Simulation summary

| compound | space group | case | theory | remark | result |
|---|---|---|---|---|---|
| V$_2$W$_8$Mo$_2$O$_{35}$ | P-1 | - | r2SCAN+rVV10 | - | magnetic moment 0.00 μB/atom |
| Sn$_5$Se$_6$ | C2/m | - | r2SCAN+rVV10 | - | elongation of the equilibrium shape 1.01; flatness of the equilibrium shape 1.05; share of the equilibrium shape on its main form of face 26 %; mean surface energy of the equilibrium shape 0.33 J/m²; formation energy of a 5 nm particle -0.352 eV per atom; sphericity of the equilibrium shape 0.95 |
| Ir$_3$O$_7$ | P4$_2$/mnm | - | DFT-r2SCAN | - | bulk modulus 219 GPa |
| half-Heusler TiCoSb(110) | - | - | DFT-r2SCAN | on (110), next to Co, Sb and Ti | energy of H2's fragments side by side in r2SCAN -1.02 eV |
| BaAgGe | P63/mmc | neutral Ba vacancy | DFT-r2SCAN | - | change of the net moment by a vacancy 5.19 μB |
| AgMg$_8$Cd$_7$Te$_{16}$ | Pm | - | DFT-r2SCAN | - | formation energy -0.76 eV/atom |
| Se$_8$S | C2 | - | r2SCAN+rVV10 | - | bulk modulus 20 GPa |
| ZnBe$_4$S$_5$ | P2$_1$ | - | DFT-r2SCAN | - | density-of-states mass of the electrons 0.92 mₑ; density-of-states mass of the holes 1.67 mₑ; electrons' least distance to the next band, among the states near their edge 0.06 eV; electron mass in the lightest direction 0.41 mₑ; electron mass in the heaviest direction 0.62 mₑ; distance from the electrons' edge to the other spin's 0.00 eV |